First-principles data

crystal	space group	system	method	remark	result
crystal-to-vapor transition 1/3 Os3(CO)12 → OsC4O4	-	molecular crystal, space group P21/c, 4 formula units per primitive cell	r2SCAN+rVV10//rev-vdW-DF2	the same calculation in rev-vdW-DF2 missed its lab check on differences between like compounds	static sublimation energy without vibrational contributions 207.6 kJ/mol; molar sublimation enthalpy Δ_subH_m(298 K) 201.4 kJ/mol
chlorine-passivated Si(100)-2×1 surface with one chlorine atom on each dimer atom	-	etch step (*Si)2(*SiCl)SiCl + HCl(g) → (*Si)2SiCl2 + *SiHCl (HCl breaking the Si-Si dimer bond; biaxially strained by +2%), 1.23 nm² cell	r2SCAN+rVV10	its k-points omit Γ, so the gap may be too wide	energy of the highest occupied state of the initial slab, referenced to vacuum -6.37 eV; slab conduction band minimum (CBM) including surface states, relative to vacuum, before reaction -4.91 eV
amorphous In-Ga-Zn oxide (In:Ga:Zn = 1:1:2)	-	O atom (bonded to 1 Ga and 3 Zn; 2.73 Å from the defect) at interstitial H (charge -1; as H on metal; nearest metals Zn at 1.5 Å, In at 2.0 Å, In at 3.3 Å, Zn at 3.6 Å and In at 3.7 Å)	HSE06 on r2SCAN geometries	such values missed their lab check; a learned potential made the glass; usually not the lowest form at this charge; includes a lasting rearrangement of the glass	¹⁷O C_Q 3.50 MHz
aqueous conversion of [La(H3SiO4)(H2O)7]²⁺ (square antiprismatic, singlet, ligand bound by 1 O, protonated at O ×3) to [La(H3SiO4)(H2O)8]²⁺ (capped square antiprismatic, singlet, ligand bound by 1 O, protonated at O ×3)	-	balanced by liquid water; ligand, in any protonation state: silicate	ωB97M-V/SMD//B3LYP-D4 with no outer waters	not checked against measurements	ΔG° at 25 °C 11.7 kJ/mol
N2OSi2	Cmc21	iron substitutional on silicon, charge +1, spin 3/2, about C1 symmetry, nucleus: N with 2 Si at 1.74 to 1.76 Å and 1 Fe at 1.80 Å, 1.8 Å from the atom with the most spin	DD-PBE0 on HSE06 geometries	the ground state is unsure	¹⁴N isotropic hyperfine coupling constant -1.13 MHz; b(¹⁴N) in A∥ = a + 2b 2.94 MHz; integrated spin magnetization in the atom's Voronoi volume 0.029 electrons
dehydrated a-SiO2 surface carrying free OH groups (1.4 per nm²) alongside strained, exposed Si atoms	-	O atom (in C2H5O; bonded to C, and to Si of the surface) of reacted Si(OEt)4 (split into C6H15O3Si (on O) and C2H5O (on Si)), coverage 0.69 per nm²	PBEsol ΔSCF on r2SCAN+rVV10 geometries	not checked against measurements; one small patch, and a learned potential made the glass; the surface is metastable, as it has a lower form; other products may be lower	O 1s binding energy minus that of O attached to C and Si in gas-phase Si(OC2H5)4 0.23 eV
COS on fluorinated m-HfO2(-111), surface F density 18.3 × 10¹⁴ cm⁻²	-	coverage 0.76 per nm², intact	RPBE-D3//r2SCAN+rVV10	not checked against measurements; the surface is metastable, as it has a lower form; a bond of the surface opens	adsorption energy, negative when adsorption is favourable -0.11 eV
Hf0.5Zr0.5O2 in the centrosymmetric orthorhombic Pbcn structure with tantalum substituting for 3.12% of the cations and nitrogen for 1.56% of the anions	-	stress-free, one quasi-random Zr16Hf15TaO63N cell	DFT (r2SCAN)	not checked against measurements	minimum pseudocubic lattice parameter 4.943 angstrom; intermediate edge length of the pseudocubic cell 5.223 angstrom; longest pseudocubic axis 5.732 angstrom
orthorhombic (Pca2_1) Hf0.5Zr0.5O2(001) ferroelectric capacitor with O-terminated RuO2(100) electrodes at zero bias	-	8 cation planes thick, ordered alloy, rutile RuO2 strained to fit the film, abrupt single-domain model, polarization counted from cubic fluorite, polarized from bottom to top, with one O vacancy in the outermost layer at the bottom interface, one per 79 Å², neutral cell, planes counted from the interface that the polarization points away from	r2SCAN+rVV10	not checked against measurements; the film became distorted at an interface	band shift due to the defect at cation plane 7, relative to E_F -0.07 eV; band shift due to the defect at cation plane 8, relative to E_F -0.04 eV
gas-phase EI fragmentation Ir(N2) + e⁻ → [N2]⁺ + Ir + 2e⁻	-	-	PBE0-D3(BJ)//ωB97X-D3(BJ)	not checked against measurements	0 K thermochemical threshold energy 16.77 eV
Hf–I bond cleavage on electron attachment to gas-phase HfI giving I⁻ and neutral Hf	-	-	B2GP-PLYP-D3(BJ)//ωB97X-D3(BJ)	not checked against measurements; spin-contaminated; an atom's spin-orbit lowering may be too small	0 K thermochemical threshold energy 0.65 eV
cubic AlAs	-	bismuth substitutional on aluminum, with the pure elements as reservoirs	hybrid DFT (HSE06)	not checked against measurements	formation energy for E_F in the middle of the band gap 2.79 eV; lowest-formation-energy charge state at midgap 1 e; formation energy at the VBM for charge state +2 1.20 eV; formation energy at the VBM for charge state +1 1.75 eV; formation energy at the VBM for charge state 0 2.82 eV
amorphous Al2O3 between Mo(110) electrodes with 6.2 more O per nm²	-	O atom (bonded to 1 Si at 1.63 Å and 2 Al at 1.78 to 2.00 Å; bonded to the added Si; 3.3 Å into the amorphous Al2O3 from the electrode's outer plane) at Si on Al's site (2.9 Å into the amorphous Al2O3 from the electrode's outer plane) in a stack	r2SCAN ΔSCF	atoms' shifts narrowly missed their lab check; one small model of the interface; the stack has a lower, rebuilt form; includes a wider rearrangement of the stack	O 1s binding energy shift with respect to the same atom without the defect 1.96 eV
*Ti(CH3)Cl3 + *H → *TiCl3 + *CH4 on the mixed N/Ti-terminated TiN(100) surface	-	-	RPBE//rev-vdW-DF2	this method puts whole depositions too far uphill	reaction energy with each species adsorbed separately -0.40 eV
4H-SiC	P63mc	interstitial Ti, net spin 2 μB at charge +2 and 3 μB at charge +1	DD-r2SCAN	such values missed their lab check	emission FWHM at 0 K for electron capture in charge state +2 0.37 eV; FWHM at 0 K of the luminescence from hole capture by a centre of charge +1 0.40 eV
anatase TiO2 with 2 Sc for Ti and 2 interstitial H in 8 formula units	-	lowest arrangement found, stress-free, space group P-1, the ideal anatase cell's axes a ≤ b	PBEsol on r2SCAN+rVV10 geometries	not checked against measurements	average titanium Born charge along a 5.77 e; average Z*_bb(Ti) 6.35 e; ⟨Z*_cc⟩ of Ti 4.83 e; average scandium Born charge along a 3.94 e; average Z*_bb(Sc) 4.59 e; ⟨Z*_cc⟩ of Sc 4.49 e
a-InGaZnO4 obtained at a quenching rate of 3 K ps⁻¹	-	Ga atom (bonded to 4 O; 2.25 Å from the defect) at interstitial H (charge -1; as a hydroxyl; nearest metals Ga at 2.2 Å, In at 2.5 Å, Zn at 2.6 Å, Ga at 2.7 Å and Ga at 2.8 Å)	HSE06 on r2SCAN geometries	such values missed their lab check; a learned potential made the glass; it may ionize in a larger cell; metals trap two of the electrons, and in HSE06 such forms are almost never as stable as charge +1; includes a lasting rearrangement of the glass	quadrupole interaction constant C_Q of the ⁷¹Ga nucleus 9.6 MHz
gas-phase reaction Cu(nacnac)(PH3) → Cu(nacnac) + PH3	-	nacnac: N,N'-dimethyl-2,4-pentanediiminato	PBE0-D3(BJ)	this method missed its lab check	bond strength as the dissociation enthalpy at T = 298 K 111.5 kJ/mol; entropy of reaction at 298 K and 1 bar 128 J/(mol K)
O-transfer step from adsorbed RuO(CH2CHCH2) to the Ru(0001) surface, RuO(CH2CHCH2)* → Ru(CH2CHCH2)* + O*	-	-	optB88-vdW//rev-vdW-DF2	the same calculation in rev-vdW-DF2 missed its lab check	barrier height from the adsorbed reactant to the transition state 0.25 eV
tmeda adsorbed on Co(0001)	-	tmeda: tetramethylethylenediamine	optB88-vdW//rev-vdW-DF2	the same calculation in rev-vdW-DF2 missed its lab check on binding energies	harmonic Gibbs free energy of adsorption at 10 Pa and 200 °C -0.08 eV; harmonic Gibbs free energy of adsorption at 10 Pa and 300 °C 0.22 eV; harmonic Gibbs free energy of adsorption at 10 Pa and 400 °C 0.51 eV
Ga vacancy near the interface of Al2O3 on GaN(0001)	-	6.1 Å into the GaN from interface 1, the Ga face, (0001), of GaN against Al2O3, at a site bonded to 4 N	hybrid DFT (HSE06)	one site in one model; a broken-symmetry spin state	M_tot (spin) for charge state +1 0.00 μ_B; shortest N–N internuclear distance across the vacancy with defect charge q = +1 3.49 angstrom; max. Hirshfeld spin per atom (N, q = +1) 0.76 μ_B
clean (110) facet of Mo	-	MoO2Cl2 adsorbed on a full inhibitor layer of thiophene (bound by thiophene → C4H4S*; 2.6 per nm²), 1.54 nm² cell, gas at 10 Pa	transition-state theory on r2SCAN+rVV10	not checked against measurements; with estimated vibrations	log10 of the equilibrium fractional coverage of the molecular (non-dissociated) precursor state at 400 °C, ignoring its reactions 0.0
gas-phase reaction ZnEtCl → ZnEt + Cl	-	-	a collision-limit estimate on CCSD(T)//PBE0-D3(BJ)	not checked against measurements	log10 of an upper bound on the high-pressure rate constant in s⁻¹ at 200 °C -33.4; log10 of an upper bound on the high-pressure rate constant in s⁻¹ at 300 °C -24.6; log10 of an upper bound on the high-pressure rate constant in s⁻¹ at 400 °C -18.4
AlN(0001) slab with a mixed top termination of 75% Al–NH2 and 25% Al–NH3	-	C atom (in C4HF5; bonded to H and 2 C) of reacted hexafluorobutadiene (split into C4HF5 (with H from the slab, on N) and F (with no bond to the surface)), coverage 1.00 per nm²	HSE06 ΔSCF on r2SCAN+rVV10 geometries	not checked against measurements; the slab has an unscreened polarization field; other products may be lower	core-level C 1s binding-energy shift (relative to C bonded to 2 C and F in gaseous C4F6) -5.48 eV
amorphous Si3N4 with 4.3 NH2 and 4.3 NH per nm²	-	reaction [C2H3O2]* + MoO2Cl2 → Cl* + [C2H3O2]MoO2Cl at a full inhibitor layer of acetic acid (bound by AcOH + NH2* → C2H3O2* + NH3; 4.3 per nm²), less one molecule per cell,, 1.16 nm² cell	r2SCAN+rVV10	not checked against measurements; from a constrained structure, not a true saddle; its edge-sharing tetrahedra may be unusually reactive; one patch of a glass that a learned potential made; the slab has a lower form	TS energy relative to separated reactants 0.61 eV; activation barrier from the adsorbed state 1.92 eV
(2×1)-reconstructed Si0.5Ge0.5(100) with each dimer atom capped by a single H	-	surface Si atom (bonded to H, Si and Ge, and to C of the adsorbate; level with the adsorbate-free surface's top heavy atom) beside reacted AlEt3 (split into C4H10Al (on Ge) and C2H5 (on Si)), coverage 0.82 per nm²	r2SCAN+rVV10	one random arrangement of the alloy; other products may be lower	Si-H bond distance 1.50 angstrom; d(Si–Si) 2.35 angstrom; Si-Ge bond distance 2.40 angstrom; bond length between surface Si and adsorbate C 1.91 angstrom
clean RuAl(110)	-	N atom (bonded to 2 Ru and Al of the surface) of adsorbed atomic N, coverage 1.00 per nm²	RPBE ΔSCF on r2SCAN+rVV10 geometries	not checked against measurements	E_B(N 1s) + Φ(adsorbate-free surface) − E_B(N 1s of N bonded to 3 H in gas-phase NH3) -3.96 eV
monoclinic O2Zr	P21/c	oxygen vacancy complexed with a chlorine substitutional on oxygen, charge -2, spin 1/2, on the O site with 4 Zr at a mean 2.21 Å and the O site with 3 Zr at a mean 2.09 Å, about C1 symmetry, nucleus: Zr with 7 O at 2.06 to 2.25 Å, 3.44 Å from the atom with the most spin	DD-PBE0 on HSE06 geometries	not checked against measurements	quadrupolar coupling constant of ⁹¹Zr -26.4 MHz
GaPdY	Pnma	r2SCAN structure, axes b < a < c	HSE06 + Boltzmann transport with a constant mean free path	the same calculation in r2SCAN missed its lab check	apparent Hall density at T = 295 K based on the magnitude of the average R_H 6.63 ×10²² cm⁻³; Hall mobility per nm of mean free path at 295 K 0.576 cm2/V·s
W	Im-3m	Ga solute substituting for W at the edge dislocation with Burgers vector 1/2⟨111⟩, Burgers vector 1/2⟨111⟩, line along ⟨112⟩, glide plane (110), one defect per 7.7 Å of line	r2SCAN on PBEsol geometries	this method missed its lab check	defect–dislocation binding energy, positive for attraction 1.16 eV
sandwich of non-crystalline SiO2 between TaN(001) slabs (oxygen content raised by 4.0 atoms per nm²)	-	Si atom (bonded to 4 O at 1.59 to 1.67 Å; 5.4 Å into the amorphous SiO2 from the electrode's outer plane) in a stack	PBEsol ΔSCF on r2SCAN geometries	atoms' shifts narrowly missed their lab check; one small model of the interface; the shift's zero is unsure by a few tenths of an eV; the frozen core made Si's shifts 12% too large in test molecules	Si 2p CLS vs. mean BE in a-SiO2 at 3–5.5 Å from the metal -0.24 eV; initial-state Si 2p CLS relative to the average line 3 to 5.5 Å into the amorphous SiO2 from the metal -0.25 eV; ΔBE(Si 2p) from final-state screening (vs. a-SiO2 average at 3–5.5 Å from the metal) 0.01 eV
gas-phase reaction Cr(mmp)3 → Cr(mmp)2 + mmp	-	mmp: 1-methoxy-2-methyl-2-propoxo	a collision-limit estimate on ωB97M(2)//PBE0-D3(BJ)	not checked against measurements	log10 of an upper bound on the high-pressure rate constant in s⁻¹ at 200 °C -15.1; log10 of an upper bound on the high-pressure rate constant in s⁻¹ at 300 °C -8.6; log10 of an upper bound on the high-pressure rate constant in s⁻¹ at 400 °C -4.0